Simulation summary

DFT-HSE06 predicts that silver at an interstitial site in zircon-type HfSiO<sub>4</sub> (remark: this charge state isn't settled) has a nearest-neighbor Ag-O distance (charge state -3) of 2.13 Å.
RPBE predicts that cubic BaF<sub>2</sub> (Fm-3m, cubic) (fluorite structure, (001)[100] shear, other stress components relaxed) (remark: past the first instability in r2SCAN) has a shear stress based on instantaneous area at a shear strain γ of 31.5% of 4.93 GPa, a shear stress based on instantaneous area at a shear strain γ of 35% of 5.07 GPa, a shear stress based on instantaneous area at a shear strain γ of 38.5% of 5.10 GPa, a shear stress based on instantaneous area at a shear strain γ of 42% of 5.00 GPa and a shear stress based on instantaneous area at a shear strain γ of 45.5% of 4.82 GPa.
r²SCAN+rVV10 predicts that the etch step (*N)2(*NH)SiF + HF(g) → (*N)(*NH)SiF2 + *NH (HF breaking the Si-N back bond (to *N)) on amorphous Si3N4 with 4.3 F and 4.3 NH per nm² (at the Si that starts bonded to F at 1.59, N at 1.69, N at 1.80 and N at 1.84 Å, whose 1.80 Å bond breaks, 1.16 nm² cell) (remark: one patch of a glass that a learned potential made; one site of one small amorphous model; the surface is metastable, as it has a lower form) has an E<sub>HOMO</sub> − E<sub>vac</sub> of the slab before reaction of -6.24 eV, a LUMO level of the slab before the etch step (E<sub>vac</sub> = 0) of -2.20 eV, a change in surface-normal dipole per cell at the TS vs. the pre-reaction surface (outward positive) of -0.18 e Å and a Hirshfeld charge on the reacting N atom at the transition state of -0.28 e.
PBEsol on HSE06 geometries predicts that substitutional lanthanum on the hafnium site neighboring substitutional scandium on the hafnium site in ordered Hf<sub>0.5</sub>Zr<sub>0.5</sub>O<sub>2</sub> (Pc, monoclinic) (polar orthorhombic phase, Hf and Zr in alternate (001) planes, charge -1, spin 1/2, about C1 symmetry, nucleus: Zr with 7 O at 2.02 to 2.29 Å, 2.09 Å from the atom with the most spin) (remark: this charge is never the stable one) has a ⁹¹Zr quadrupole coupling constant C<sub>Q</sub> of -13.6 MHz and an integrated spin magnetization in the atom's Voronoi volume of -0.009 electrons.
DFT-PBEsol gives the band of the Ir-H stretch of IrH bonded to 9 Ir (one mode per cell) at the reacting site after the step Pt(MeCp)Me3 → C9H15Pt* + H* (Pt(MeCp)Me3 dissociates at a C-H bond of the ring's methyl) on Ir(111), with a quarter layer of O in fcc hollows (2×2) (1.0 nm² cell) (remark: such values missed their lab check in r2SCAN+rVV10; the product may have lower forms) a harmonic wavenumber of 2173 cm⁻¹.
harmonic transition-state theory on optB88-vdW//rev-vdW-DF2 gives CH<sub>2</sub>NH<sub>2</sub>* → CH<sub>2</sub>* + NH<sub>2</sub>* on Al-terminated NiAl(100) (remark: the same calculation in rev-vdW-DF2 missed its lab check on barriers) a lg(k<sub>fwd</sub>/s⁻¹) at 200 °C of 2.4, a lg(k<sub>fwd</sub>/s⁻¹) at 300 °C of 4.5, a lg(k<sub>fwd</sub>/s⁻¹) at 400 °C of 6.0 and a log10 of the reverse rate constant in s⁻¹ at 300 °C, per site at unit coverages of -7.7.
DFT-PBEsol gives germanium atoms randomly occupying copper lattice sites in cubic Cu (Fm-3m, cubic) (N<sub>defects</sub>/N<sub>sites</sub> = 12.0/100) a density ρ of 9.09 g/cm^3 and a ΔV/V<sub>0</sub> vs. the defect-free crystal with equal site count (uncertainty ≥ 0.5 percentage points) of 4.8 %.
HISS gives a Si vacancy with N in place of C beside it near the interface of nitrided SiO2 on the polar faces of 4H-SiC (3.2 Å deep on the 4H-SiC side of interface 1, nitrided SiO<sub>2</sub>/Si-face 4H-SiC(0001)) (remark: one site in one model; the defect moves or rebonds away from this site; its rebonding leaves an atom further out short of a bond; a broken-symmetry spin state; not checked against measurements) a passivation reaction energy (negative if exothermic) exchanging atoms with N2 molecules and graphite (Fermi level at mid-gap of 4H-SiC) of -2.70 eV.
RPBE//rev-vdW-DF2 gives the reaction Ni(CH2CHCH2)(Cp)* → Ni(cyclo[CCHCHCHCH])(CH2CHCH2)* + H* on Ni/Si-terminated NiSi(111) precovered with 2.6 H per nm² (slab area 1.16 × 10⁻¹⁴ cm² per cell) (remark: the layer rearranges into a higher form than its reference, and a lower one may exist; the reactant is unbound in this method, so this means little) a reaction barrier measured from the adsorbed reactant of 0.84 eV.
r²SCAN+rVV10 gives a bilayer of GaSe-type Ga2SSe (Se-Ga-Ga-S from the bottom) on HfS2 in AbC AccA stacking (site letters run upward, cations lowercase and anions uppercase, layers constrained to equal in-plane lattice constants) (remark: not checked against measurements) a d<sub>int</sub> (distance between the layers' facing atomic planes) of 3.175 Å, an electrostatic potential jump from the vacuum below to the vacuum above of -172.8 mV, a wavenumber of the rigid-layer shear mode of 14.7 cm⁻¹, a wavenumber of the rigid-layer breathing mode of 29.4 cm⁻¹ and an interlayer electron transfer (bottom to top) of -1.27 ×10¹² cm⁻².
DFT-r2SCAN gives a Ga atom (bonded to 4 O; 2.80 Å from the defect) at an O vacancy with one H 2.4 Å away (charge -1; as H on metal; the missing O was bonded to 2 Ga and 1 Zn; the metals nearest to the vacant site are Ga at 1.5 Å, Zn at 1.7 Å, Ga at 2.1 Å, Ga at 2.6 Å and Ga at 2.9 Å) in amorphous Ga-Zn oxide (Ga:Zn = 5:1) (remark: not checked against measurements; a learned potential made the glass; metals trap two of the electrons; without the cell's charged background, about 0.2 eV higher per unit of positive charge; with the core hole its sign may differ) an initial-state Ga 1s binding energy relative to the average for gallium in the defect-free film of -0.29 eV and an initial-state gallium 1s core-electron binding energy minus that of the same atom without the defect of 0.01 eV.
rev-vdW-DF2 gives the Si-terminated NbSi<sub>2</sub>(10-12) slab with Nb substituted at one Si site 0.4 Å below the surface a height h of Nb above the top atoms of the bare surface of -0.05 Å, a deviation of the niobium atom from the regular lattice position of 0.52 Å, a nearest-neighbor Nb–Si distance of 2.58 Å, an interatomic distance between Nb and the closest other Nb of 2.68 Å, a Bader effective charge of Nb of 0.44 e and a max. host atom displacement of 0.89 Å.